| Formula | System | Method | Remark | Result |
|---|---|---|---|---|
| amorphous In-Ga mixed oxide with a molar In-to-Ga ratio of 1:5 | Ga atom (bonded to 6 O; 3.85 Å from the defect) at an O vacancy holding one H (charge +1; as H on metal; the missing O was bonded to 1 In and 2 Ga; nearest metals Ga at 1.7 Å, In at 2.2 Å, Ga at 2.8 Å, Ga at 3.0 Å and Ga at 3.3 Å) | LAK on r²SCAN geometries | such values missed their lab check; a learned potential made the glass; includes a lasting rearrangement of the glass; the sign means little, as η is near 1 | C_Q (e²qQ/h) of ⁷¹Ga -16.5 MHz |
| amorphous Ga-Zn mixed oxide with a molar Ga-to-Zn ratio of 5:1 | Ga atom (bonded to 4 O at 1.82 to 1.88 Å) (the higher in coupling of 2 such), pristine structure from quench run 5 | r2SCAN | such values missed their lab check; a learned potential made the glass | C_Q (e²qQ/h) of ⁷¹Ga 9.8 MHz; η (EFG) 0.52 |